Computed values

## thermal TiSi₂ ALD on Si-terminated C49-TiSi₂(021) (a < c < b) using TiCl₄/Si₂H₆ cycles, doses: 10 Pa for 2 s then 100 Pa for 10 s, with 5 s purges
a mean-field microkinetic model on r²SCAN+rVV10//rev-vdW-DF2 (worse than guessing on published processes) results
remark: this model missed its lab check; some by-products' volatility is assumed
lowest temperature of the ALD window (scanned from 50 to 400 °C): 350 °C
highest temperature of the ALD window (scanned from 50 to 400 °C): 350 °C

## thermal ALD of Ni on Ni(111) from Ni(Me-amd)2, then O2, then H2, doses: 10 Pa for 2 s then 100 Pa for 10 s then 100 Pa for 10 s, with 5 s purges, Me-amd: N,N'-dimethylacetamidinate
a mean-field microkinetic model on optB88-vdW//rev-vdW-DF2 (worse than guessing on published processes) results
remark: this model missed its lab check; the model has no sink for the precursor's carbon, so any that stays limits growth
lowest temperature of the ALD window (scanned from 50 to 400 °C): 150 °C